When Pt$_{2}$Rh$_{5}$CoV$_{4}$ in C2/m, No. 12 is calculated with DFT (r2SCAN), the mean distance from Rh to its 12 nearest neighbours is 2.674 Å and the mean distance from Co to its 12 nearest neighbours is 2.647 Å.
When SnPd$_{2}$La$_{2}$ in P4/mbm, No. 127 is calculated with PET-MAD-S 1.6 (machine-learned potential), the formation energy is -0.96 eV/atom.
When InSiTe$_{3}$ in P-31m, No. 162 is calculated with r2SCAN+D3(BJ), the lattice constant a is 7.074 Å and the lattice constant c is 7.219 Å.
We ran hybrid DFT (HSE06) on a (1 0 0)-oriented MoCs$_{2}$OBr$_{5}$ surface in I4mm, No. 107 (7.5 Å thick film) and found that its mean distance to the nearest neighbour is 2.592 Å, its distance between the film's outermost nuclei is 7.074 Å and its shortest distance between two atoms is 1.657 Å.
We ran hybrid DFT (HSE06) on the (100) surface of CdHgS2 in P-4m2 (6.2 Å film) and found that its surface energy is 0.34 J/m2.
We ran r2SCAN+D3(BJ)-ATM on a (0 1 0)-oriented ZnCd$_{2}$Se$_{3}$ surface in Imm2, No. 44 (18.9 Å thick film) and found that its ionization energy is 5.85 eV.
When a (1 0 0)-oriented Al$_{4}$RhIr$_{3}$ surface in I4/mmm, No. 139 (6.3 Å thick film) is calculated with DFT (PBEsol), the theoretical band gap is 0.00 eV.
We ran DFT (PBEsol) on Ba substituting for La in MgLaYAl in F-43m (1 in 8) and found that its substitution energy is 0.91 eV.
When the (010) surface of Pb5CdS6 in C2/m (12.3 Å film) is calculated with hybrid DFT (HSE06), the theoretical band gap is 1.95 eV.
When HfPdCu in I4mm is calculated with DFT (r2SCAN), the formation energy is -0.55 eV/atom.
We ran r2SCAN+D3(BJ) on a (11-20)-oriented ZnCd$_{2}$MgSe$_{4}$ surface in P3m1, No. 156 (6.3 Å thick film) (remark: doubtful: it includes the strain energy of another functional's geometry) and found that its surface energy is 0.50 J/m2.
We ran DFT (r2SCAN) on a (010)-oriented film of InTl$_{4}$I$_{5}$ (about 10 Å thick, with sodium in place of the outermost indium) and found that its electron affinity is 2.75 eV.
When substitutional Ni on the Cu site in CuSc$_{3}$ in Pnma, No. 62 (substituted fraction x = 1/8) is calculated with DFT (r2SCAN), the substitution energy is -0.40 eV.
We ran DFT (r2SCAN) on a (11-20)-oriented NiIrSi$_{4}$ surface in R-3m, No. 166 (5.9 Å thick film) and found that its mean distance to the nearest neighbour is 2.319 Å, its distance between the film's outermost nuclei is 3.838 Å and its shortest distance between two atoms is 2.271 Å.
When substitutional Br on the Se site in Ag$_{3}$NO$_{3}$Se in R3c, No. 161 (substituted fraction x = 1/4) is calculated with PET-OMat-S (machine-learned potential), the substitution energy is 4.11 eV.
When substitutional Y on the Ba site in RuBa$_{3}$NaO$_{6}$ in R-3c, No. 167 (substituted fraction x = 1/12) is calculated with DFT (r2SCAN) (remark: not the ground state), the substitution energy is -1.23 eV.
When Ge2As2Te5 in P-3m1 is calculated with hybrid DFT (HSE06), the theoretical widest gap near the Fermi level is 0.475 eV and the theoretical gap between filled and empty levels is 0.475 eV.
We ran HISS on a (1 0 0)-oriented MnNb$_{2}$Si$_{2}$ surface in P4/mbm, No. 127 (9.5 Å thick film) (remark: not the ground state) and found that its work function is 4.09 eV.
We ran hybrid DFT (HSE06) on NaPSe3 in P-1 and found that its theoretical smallest direct gap is 2.142 eV.
We ran PBEsol+DMFT on Ga$_{4}$CoCa in Pmma, No. 51 and found that its largest lasting moment of a d shell in the paramagnet is 0.068 μB and its largest instantaneous moment of a d shell is 1.351 μB.
When the (100) surface of VO2 in P-1 (4.6 Å film) is calculated with DFT (r2SCAN), the electron affinity is 4.53 eV.
When a (1 0 0)-oriented Sn$_{2}$NiAuBa surface in P4/nmm, No. 129 (4.7 Å thick film) is calculated with r2SCAN+rVV10, the work function is 2.89 eV.
We ran r2SCAN+D4 on ZnCd$_{2}$Te$_{3}$ in C2, No. 5 and found that its volume is 32.5 Å³/atom.
When substitutional Al on the Si site in NiRh$_{4}$Si$_{2}$ in R-3m, No. 166 (substituted fraction x = 1/8) is calculated with DFT (PBEsol) (remark: doubtful), the net spin moment of the cell is 0.832 μB and the largest spin moment on one atom is 0.192 μB.